PBEsol+DMFT predicts that Nb3Ru6Mn2Fe [Immm] has a largest long-lived d-shell local moment in the paramagnetic state of 3.765 μB and a largest unscreened (instantaneous) d-shell local moment of 3.903 μB.
PBEsol+DMFT gives Hf2Ti2CN3 [Pmmm] a largest long-lived d-shell local moment in the paramagnetic state of 0.099 μB, a largest unscreened (instantaneous) d-shell local moment of 1.463 μB and a mass enhancement m*/m of 1.121.
PBEsol+DMFT predicts that TiFe3Al2 [P4/mmm] has a largest long-lived d-shell local moment in the paramagnetic state of 0.809 μB, a largest unscreened (instantaneous) d-shell local moment of 1.809 μB and a mass enhancement m*/m of 1.722.
PBEsol+DMFT predicts that Ir₃Nb₂Mg [P4/mmm, No. 123] has a largest long-lived d-shell local moment in the paramagnetic state of 0.131 μB, a largest unscreened (instantaneous) d-shell local moment of 1.709 μB and a mass enhancement m*/m of 1.077.
PBEsol+DMFT predicts that Ru [Fm-3m] has a largest long-lived d-shell local moment in the paramagnetic state of 0.114 μB, a largest unscreened (instantaneous) d-shell local moment of 1.598 μB and a mass enhancement m*/m of 1.223.
PBEsol+DMFT gives MgRh2Ga [Fm-3m] a largest long-lived d-shell local moment in the paramagnetic state of 0.023 μB, a largest unscreened (instantaneous) d-shell local moment of 1.096 μB and a mass enhancement m*/m of 1.110.
PBEsol+DMFT predicts that Ni₂Te [Cmcm, No. 63] (+1.5% biaxial strain in the (010) plane) has a largest long-lived d-shell local moment in the paramagnetic state of 0.172 μB, a largest unscreened (instantaneous) d-shell local moment of 1.013 μB and a mass enhancement m*/m of 1.594.
PBEsol+DMFT gives Cu₁₀NiCo [C2/m, No. 12] a largest long-lived d-shell local moment in the paramagnetic state of 1.243 μB, a largest unscreened (instantaneous) d-shell local moment of 1.683 μB and a mass enhancement m*/m of 2.685.
PBEsol+DMFT gives CuCrSi₂Te₆ [R3, No. 146] a largest long-lived d-shell local moment in the paramagnetic state of 3.400 μB and a largest unscreened (instantaneous) d-shell local moment of 3.610 μB.
PBEsol+DMFT predicts that Sc2CoAg [P4/mmm] (at 6 GPa) has a largest long-lived d-shell local moment in the paramagnetic state of 0.369 μB, a largest unscreened (instantaneous) d-shell local moment of 1.466 μB and a mass enhancement m*/m of 1.366.
PBEsol+DMFT predicts that TiSrSb [I4/mmm, No. 139] (-0.5% biaxial strain in the (110) plane) has a largest long-lived d-shell local moment in the paramagnetic state of 0.908 μB, a largest unscreened (instantaneous) d-shell local moment of 1.865 μB and a mass enhancement m*/m of 1.874.
PBEsol+DMFT gives Bi₄PtPd₃Sc₄ [P-43m, No. 215] a largest long-lived d-shell local moment in the paramagnetic state of 0.000 μB and a largest unscreened (instantaneous) d-shell local moment of 0.710 μB.
PBEsol+DMFT gives Co₅MnP [P4/mmm, No. 123] a largest long-lived d-shell local moment in the paramagnetic state of 1.331 μB, a largest unscreened (instantaneous) d-shell local moment of 2.418 μB and a mass enhancement m*/m of 1.969.
PBEsol+DMFT gives Sn₃TiSSe₇ [P3m1, No. 156] a largest long-lived d-shell local moment in the paramagnetic state of 0.047 μB and a largest unscreened (instantaneous) d-shell local moment of 1.437 μB.
PBEsol+DMFT gives TiRuAl2 [F-43m] a largest long-lived d-shell local moment in the paramagnetic state of 0.000 μB and a largest unscreened (instantaneous) d-shell local moment of 1.614 μB.
PBEsol+DMFT gives NbTe [P-6m2] a largest long-lived d-shell local moment in the paramagnetic state of 0.162 μB, a largest unscreened (instantaneous) d-shell local moment of 1.799 μB and a mass enhancement m*/m of 1.156.
PBEsol+DMFT predicts that α-Ti [P63/mmc] (-2.4% biaxial strain in the (10-10) plane) has a largest long-lived d-shell local moment in the paramagnetic state of 0.144 μB, a largest unscreened (instantaneous) d-shell local moment of 1.678 μB and a mass enhancement m*/m of 1.212.
PBEsol+DMFT predicts that YMo2B6 [P6/mmm] (on the lattice of YNb2B6) has a largest long-lived d-shell local moment in the paramagnetic state of 0.277 μB, a largest unscreened (instantaneous) d-shell local moment of 1.775 μB and a mass enhancement m*/m of 1.223.
PBEsol+DMFT predicts that Mo2BGe [P63/mmc] has a largest long-lived d-shell local moment in the paramagnetic state of 0.000 μB, a largest unscreened (instantaneous) d-shell local moment of 1.720 μB and a mass enhancement m*/m of 1.087.
PBEsol+DMFT predicts that TaNb₂ [C2/m, No. 12] (+1% uniaxial strain along [100]) has a largest long-lived d-shell local moment in the paramagnetic state of 0.139 μB, a largest unscreened (instantaneous) d-shell local moment of 1.738 μB and a mass enhancement m*/m of 1.080.
PBEsol+DMFT gives Fe₂BaSi₂N [I4/mmm, No. 139] a largest long-lived d-shell local moment in the paramagnetic state of 1.171 μB, a largest unscreened (instantaneous) d-shell local moment of 2.039 μB and a mass enhancement m*/m of 2.915.
PBEsol+DMFT gives PtNiSi₄ [P4/mmm, No. 123] a largest long-lived d-shell local moment in the paramagnetic state of 0.038 μB, a largest unscreened (instantaneous) d-shell local moment of 0.980 μB and a mass enhancement m*/m of 1.030.
PBEsol+DMFT gives Sr4ZnCuO6 [C2/m] a largest long-lived d-shell local moment in the paramagnetic state of 0.780 μB and a largest unscreened (instantaneous) d-shell local moment of 0.919 μB.
PBEsol+DMFT predicts that Al₃Ru [Pm-3n, No. 223] has a largest long-lived d-shell local moment in the paramagnetic state of 0.062 μB, a largest unscreened (instantaneous) d-shell local moment of 1.404 μB and a mass enhancement m*/m of 1.072.